scalar-relativistic r²SCAN gives an isolated pair of neutral Cr and Ru atoms (lowest electronic state found, the interaction energy over the bare nuclei's repulsion) (remark: not checked against measurements) a screening function (0.25 Å apart) of 0.177, a screening function (0.3 Å apart) of 0.139, a screening function (0.35 Å apart) of 0.108, a screening function (0.4 Å apart) of 0.0863, a screening function (0.45 Å apart) of 0.0696 and a screening function (0.5 Å apart) of 0.0567.
scalar-relativistic r²SCAN predicts that a neutral Cu atom interacting with a neutral Rb atom in vacuum (lowest electronic state found, the interaction energy over the bare nuclei's repulsion) (remark: not checked against measurements) has a screening function (0.25 Å apart) of 0.176, a screening function (0.3 Å apart) of 0.138, a screening function (0.35 Å apart) of 0.107, a screening function (0.4 Å apart) of 0.0849, a screening function (0.45 Å apart) of 0.0686 and a screening function (0.5 Å apart) of 0.0555.
scalar-relativistic r²SCAN gives a neutral Be atom interacting with a neutral I atom in vacuum (lowest electronic state found, the interaction energy over the bare nuclei's repulsion) (remark: not checked against measurements; the basis may hold a barely bound electron too tightly) a screening function (0.3 Å apart) of 0.171.
scalar-relativistic r²SCAN gives a neutral Mn atom interacting with a neutral In atom in vacuum (lowest electronic state found, the interaction energy over the bare nuclei's repulsion) (remark: not checked against measurements) a screening function (0.3 Å apart) of 0.134, a screening function (0.35 Å apart) of 0.105, a screening function (0.4 Å apart) of 0.0839, a screening function (0.45 Å apart) of 0.0682, a screening function (0.5 Å apart) of 0.0558 and a screening function (0.6 Å apart) of 0.0359.
scalar-relativistic r²SCAN predicts that an isolated pair of neutral Nb and Cd atoms (lowest electronic state found, the interaction energy over the bare nuclei's repulsion) (remark: not checked against measurements) has a screening function (2.2 Å apart) of 0.000102, a screening function (2.4 Å apart) of 1.67e-05, a screening function (2.6 Å apart) of -2.59e-05 and a screening function (2.8 Å apart) of -4.52e-05.
scalar-relativistic r²SCAN predicts that a neutral Kr atom interacting with a neutral La atom in vacuum (lowest electronic state found, the interaction energy over the bare nuclei's repulsion) (remark: not checked against measurements; r2SCAN's free La atom has a configuration that isn't the lowest in CCSD(T)) has a screening function (3 Å apart) of 1.9e-05, a screening function (3.25 Å apart) of 6.42e-06 and a screening function (3.5 Å apart) of 1.66e-06.
scalar-relativistic r²SCAN gives an isolated pair of neutral As and Pd atoms (lowest electronic state found, the interaction energy over the bare nuclei's repulsion) (remark: not checked against measurements) a screening function (0.3 Å apart) of 0.129, a screening function (0.35 Å apart) of 0.100, a screening function (0.4 Å apart) of 0.0804, a screening function (0.45 Å apart) of 0.0651, a screening function (0.5 Å apart) of 0.0514 and a screening function (0.6 Å apart) of 0.0331.
scalar-relativistic r²SCAN predicts that a neutral Pd atom interacting with a neutral Pb atom in vacuum (lowest electronic state found, the interaction energy over the bare nuclei's repulsion) (remark: not checked against measurements) has a screening function (0.9 Å apart) of 0.00827, a screening function (1 Å apart) of 0.00584 and a screening function (1.1 Å apart) of 0.00416.